Computed values

At the HSE06 on r2SCAN geometries level, SnO2 (P42/mnm) with Mo on 4.17% of the Sn sites (1.1×10²¹ cm⁻³) (periodic array of neutral dopants, at the undoped r2SCAN lattice, no spin-orbit coupling) (remark: not checked against measurements) shows a computed mean energy of the lowest majority-spin Mo d level in the gap (above the valence band edge) of 1.34 eV, a computed bottom of the lowest majority-spin Mo d level in the gap (above the valence band edge) of 1.34 eV, a computed top of the lowest majority-spin Mo d level in the gap (above the valence band edge) of 1.35 eV, a filling of the lowest majority-spin Mo d level in the gap of 100 % and a share on Mo of the lowest majority-spin Mo d level in the gap of 75 %.
At the TASK on r2SCAN geometries level, SnO2:Mo (P42/mnm, 3.12% of Sn sites, [Mo] = 8.6×10²⁰ cm⁻³) (periodic charge-neutral doping, pristine r2SCAN lattice constants, SOC not included) (remark: not checked against measurements) shows a computed mean energy of the lowest majority-spin Mo d level in the gap (above the valence band edge) of 1.62 eV, a computed bottom of the lowest majority-spin Mo d level in the gap (above the valence band edge) of 1.61 eV, a computed top of the lowest majority-spin Mo d level in the gap (above the valence band edge) of 1.62 eV, a filling of the lowest majority-spin Mo d level in the gap of 100 % and a share on Mo of the lowest majority-spin Mo d level in the gap of 77 %.
According to TASK on r2SCAN geometries, SnO2:Mo (P42/mnm, 2.08% of Sn sites, [Mo] = 5.7×10²⁰ cm⁻³) (periodic charge-neutral doping, pristine r2SCAN lattice constants, SOC not included) (remark: not checked against measurements) has a computed mean energy of the lowest majority-spin Mo d level in the gap (above the valence band edge) of 1.63 eV, a computed bottom of the lowest majority-spin Mo d level in the gap (above the valence band edge) of 1.62 eV, a computed top of the lowest majority-spin Mo d level in the gap (above the valence band edge) of 1.63 eV, a filling of the lowest majority-spin Mo d level in the gap of 100 % and a share on Mo of the lowest majority-spin Mo d level in the gap of 77 %.